Calculated properties

a-InGaZnO4, O atom (bonded to 2 In, 1 Ga and 1 Zn; 3.85 Å from the defect) at interstitial H (charge +1; as a hydroxyl; nearest metals Zn at 2.3 Å, Zn at 2.4 Å, Zn at 2.5 Å, In at 2.5 Å and In at 2.7 Å) by DFT-r2SCAN (remark: such values missed their lab check; a learned potential made the glass) => quadrupole coupling C_Q of ¹⁷O -1.64 MHz, field-gradient asymmetry η 0.47